| Compound | Space group | Functional | Result |
|---|---|---|---|
| tetragonal La2Ni4SnSb3 | P-4m2, No. 115 | r2SCAN | La 5d contribution to N(EF) in states per eV per La atom 0.50; La 4f contribution to N(EF) in states per eV per La atom 0.10; Ni 3d contribution to N(EF) in states per eV per Ni atom 0.58; Sn 5s contribution to N(EF) in states per eV per Sn atom 0.099; Sn 5p contribution to N(EF) in states per eV per Sn atom 0.27; Sb 5s contribution to N(EF) in states per eV per Sb atom 0.038 |
| BaCaAu2Sn2 | P-3m1 | r2SCAN | Ba 5d contribution to N(EF) in states per eV per Ba atom 0.46; Ca 3d contribution to N(EF) in states per eV per Ca atom 0.22; Au 5d contribution to N(EF) in states per eV per Au atom 0.081; Sn 5s contribution to N(EF) in states per eV per Sn atom 0.016; Sn 5p contribution to N(EF) in states per eV per Sn atom 0.47 |
| cubic Y3Pd20Ge6 | Fm-3m, No. 225 | r2SCAN | Y 4d contribution to N(EF) in states per eV per Y atom 0.41; Pd 4d contribution to N(EF) in states per eV per Pd atom 0.22; Ge 4s contribution to N(EF) in states per eV per Ge atom 0.030; Ge 4p contribution to N(EF) in states per eV per Ge atom 0.48 |
| orthorhombic TiNi5Pt6 | Cmmm, No. 65 | r2SCAN | Ti 3d contribution to N(EF) in states per eV per Ti atom 0.33; Ni 3d contribution to N(EF) in states per eV per Ni atom 1.10; Pt 5d contribution to N(EF) in states per eV per Pt atom 0.46 |